Calculations on MnS (R3̄m) with PW91 yield a maximum site-projected spin moment of 4.081 μ_B. Experiment gives MnS (α, Fm-3m) an ordered moment of 5 μB (for Mn, low temperature, neutron diffraction). Calculations on Ti₂NbHfO₈ (P422) ((100) plane strained biaxially by -2.4%, remaining dimensions unchanged) with DFT-PBEsol yield a maximum site-projected spin moment of 0.490 μ_B. With DFT-PBE, we obtain for a free-standing 2D crystal of SnNiO₂Cl₂ a maximum site-projected spin moment of 1.548 μ_B. Calculations on NiTiAs (Pnma) with DFT-PBE yield a maximum site-projected spin moment of 0.000 μ_B. With PBE+U, we obtain for TlCrTaO6 (Ima2) a maximum site-projected spin moment of 0.000 μ_B. Calculations on VCrO₃ (R32) (under biaxial strain of +2% in the (0001) plane) with revTPSS yield a maximum site-projected spin moment of 2.710 μ_B. With DFT-PBE, we obtain for Ga₂V₆Si₃ (Ibam) a maximum site-projected spin moment of 0.000 μ_B. With vdW-DF-cx, we obtain for Pb2TiRuO6 (Pmm2) a maximum site-projected spin moment of 0.430 μ_B. With BLYP, we obtain for a sheet of VSSe a maximum site-projected spin moment of 1.073 μ_B. Calculations on NaMnTi3O8 (Cm) with DFT-r2SCAN yield a maximum site-projected spin moment of 3.710 μ_B. Calculations on MnZnP4 (P21/c) with DFT-PBE yield a maximum site-projected spin moment of 3.940 μ_B. Calculations on TaTiPb₂O₆ (P4/mmm) ([100] axis strained uniaxially by -0.5%) with DFT-PBE (remark: doubtful) yield a maximum site-projected spin moment of 0.464 μ_B.